r²SCAN predicts that the bismuth tungsten oxide Bi4W3O15 (space group Ima2) has a net magnetic moment of 0.0 μB per atom.

r²SCAN predicts that BaSiC3 (space group R-3m) has a net magnetic moment of 0.0 μB per atom.

HSEsol predicts that Cs7CuPt4Br8Cl16 (space group Cm) has a net magnetic moment of 0.0 μB per atom.

rev-vdW-DF2 predicts that NaPtAsS2 (space group Pca2_1) has a net magnetic moment of 0.0 μB per atom.

r²SCAN gives the Sc-Mg-Al compound Sc3Mg8Al (space group P-3m1) (remark: the magnetic order is undecided) a net magnetic moment of 0.1 μB per atom.

r²SCAN predicts that ZnSO4 (space group Pnma) has a net magnetic moment of 0.0 μB per atom.

r²SCAN gives Zr36Cd18N19 (space group Amm2) a net magnetic moment of 0.0 μB per atom.

r²SCAN gives the potassium lithium gadolinium hydride K2LiGdH6 (space group Fm-3m) a net magnetic moment of 0.0 μB per atom.

r²SCAN predicts that the iron aluminum telluride Fe3AlTe2 (space group P6_3/mmc) (remark: the magnetic order is undecided) has a net magnetic moment of 1.2 μB per atom.

r2SCANh predicts that the bismuth titanium tin oxide Bi2Ti5Sn17O48 (space group C2) has a net magnetic moment of 0.0 μB per atom.

r2SCAN+rVV10 predicts that the sodium hafnium gallium nitride Na2Hf6Ga3N4 (space group P3m1) (remark: the magnetic order is undecided) has a net magnetic moment of 0.1 μB per atom.

r2SCAN+rVV10 predicts that Sr3TeS2 (space group C2/m) has a net magnetic moment of 0.0 μB per atom.

r²SCAN gives YZrRe4 (space group P63mc) a net magnetic moment of 0.0 μB per atom.

r2SCAN+rVV10 predicts that HfVO4F (space group P4/n) has a net magnetic moment of 0.0 μB per atom.

r²SCAN predicts that the thallium indium gallium nitride TlIn3Ga4N8 (space group P-4) has a net magnetic moment of 0.0 μB per atom.

r²SCAN gives the Hf-Ti-Ga compound HfTi2Ga (space group P-3m1) a net magnetic moment of 0.0 μB per atom.

r2SCAN+U predicts that SrLa3MgCoO8 (space group Amm2) has a net magnetic moment of 0.3 μB per atom.

HSE gives LaBi7Fe6(BO3)14 (space group R-3) a net magnetic moment of 0.0 μB per atom.

HSE predicts that Ba2HfGeO6 (space group Fm-3m) has a net magnetic moment of 0.0 μB per atom.

r²SCAN gives BaNdON (space group P4/nmm) (remark: 4f moments left out) a net magnetic moment of 0.0 μB per atom.

r²SCAN predicts that Y4AlN3 (space group P63/mmc) has a net magnetic moment of 0.0 μB per atom.

r2SCAN+rVV10 predicts that Tl2BaCa6Sn2As2Se7 (space group P-3m1) has a net magnetic moment of 0.0 μB per atom.

r²SCAN gives YGeTe3 (space group R-3) a net magnetic moment of 0.0 μB per atom.

r2SCAN+rVV10 predicts that Nb3AlSi2Sb3 (space group Pmmn) has a net magnetic moment of 0.0 μB per atom.

HSE gives M'-YTaO4 (space group P2/c) a net magnetic moment of 0.0 μB per atom.

r²SCAN predicts that La8Gd8Al16O47 (space group Pm) (remark: the magnetic order is undecided) has a net magnetic moment of 0.7 μB per atom.

r2SCAN+D4 predicts that hexagonal GeSb4Te7 (space group P-3m1) has a net magnetic moment of 0.0 μB per atom.

r²SCAN gives the scandium hafnium tin boride ScHf8Sn3B12 (space group P-3m1) a net magnetic moment of 0.0 μB per atom.

r²SCAN gives the neodymium promethium protactinium oxide Nd3PmPa4O16 (space group P-4m2) (remark: 4f moments left out) a net magnetic moment of 0.0 μB per atom.

r2SCAN+U gives orthorhombic Cr2Mo3O12 (space group Pbcn) a net magnetic moment of 0.0 μB per atom.

r²SCAN predicts that AuSbTeO6 (space group C2) has a net magnetic moment of 0.0 μB per atom.

r²SCAN gives Ba6PbGe14Si9O54 (space group Pm) a net magnetic moment of 0.0 μB per atom.